Within r2SCAN+rVV10, the reaction Si-O + CH3OH → Si-OCH3 + H-O of one molecule with one Si-O bond in glassy HfSiO$_4$ (reacted configuration for one typical 1.62 Å bond, starting first shell of attacked Si: 4 O, of departing O: 2 Si, starting angle at O 133°) (remark: a learned potential made the glass; other bonds change too) is found to have a distance between the attacked Si and the leaving O of 3.13 Å, an interatomic distance from the attacked Si center to the O of the reacting molecule of 1.64 Å, a distance between the O of the molecule and the transferred H of 1.84 Å and an O···H distance (leaving atom to transferred atom) of 0.97 Å.

The reaction Si-O + NH3 → Si-NH2 + H-O of one molecule with one Si-O bond in glassy Hf$_2$Si$_2$O$_5$N$_2$ (precursor complex for attack on Si bonded to 4 O at one representative 1.59 Å bond, leaving O bonded to 1 Si and 1 Hf, 129° bond angle at that O) was studied in r2SCAN+rVV10 (remark: a learned potential made the glass; other bonds change too), where its distance between the attacked Si and the leaving O equals 1.60 Å, its interatomic distance from the attacked Si center to the N of the reacting molecule equals 2.97 Å, its distance between the N of the molecule and the transferred H equals 1.01 Å and its O···H distance (leaving atom to transferred atom) equals 2.53 Å.